First-principles data

Q: What does DFT-r2SCAN give for Ba2PdSi in Amm2?
A: The imaginary part of the interband dielectric function at 3 eV is 12 and the imaginary part of the interband dielectric function at 5 eV is 4.9.

Task: estimate the DFT-r2SCAN result for Zr3ScO in Pm-3m, no. 221.
Answer: imaginary part of the interband dielectric function at 3 eV 14 and imaginary part of the interband dielectric function at 5 eV 6.2

Task: estimate the DFT-r2SCAN result for ZnAuAgSc in F-43m, no. 216.
Answer: imaginary part of the interband dielectric function at 0.5 eV 50, imaginary part of the interband dielectric function at 0.75 eV 47, imaginary part of the interband dielectric function at 1 eV 41, imaginary part of the interband dielectric function at 1.25 eV 23, imaginary part of the interband dielectric function at 1.5 eV 13 and imaginary part of the interband dielectric function at 2 eV 6.4

Task: estimate the DFT-r2SCAN result for Ir4LaBaGe4 in P4/mmm, no. 123.
Answer: imaginary part of the interband dielectric function at 0.5 eV 14, imaginary part of the interband dielectric function at 0.75 eV 14, imaginary part of the interband dielectric function at 1 eV 17, imaginary part of the interband dielectric function at 1.25 eV 18, imaginary part of the interband dielectric function at 1.5 eV 20 and imaginary part of the interband dielectric function at 2 eV 14

Task: estimate the DFT-r2SCAN result for In2ZnSr2 in C2/m, no. 12.
Answer: imaginary part of the interband dielectric function at 0.5 eV 38, imaginary part of the interband dielectric function at 0.75 eV 25, imaginary part of the interband dielectric function at 1 eV 23, imaginary part of the interband dielectric function at 1.25 eV 22, imaginary part of the interband dielectric function at 1.5 eV 25 and imaginary part of the interband dielectric function at 2 eV 15

Task: estimate the DFT-r2SCAN result for Ti2RhN in R-3m.
Answer: imaginary part of the interband dielectric function at 0.5 eV 69, imaginary part of the interband dielectric function at 0.75 eV 70, imaginary part of the interband dielectric function at 1 eV 46, imaginary part of the interband dielectric function at 1.25 eV 34, imaginary part of the interband dielectric function at 1.5 eV 28 and imaginary part of the interband dielectric function at 2 eV 21

Q: What does DFT-r2SCAN give for Nb4InAlC2 in P-6m2?
A: The imaginary part of the interband dielectric function at 3 eV is 21 and the imaginary part of the interband dielectric function at 5 eV is 16.

Task: estimate the DFT-r2SCAN result for Al6Ir5 in Immm, no. 71.
Answer: imaginary part of the interband dielectric function at 3 eV 9.4 and imaginary part of the interband dielectric function at 5 eV 7.2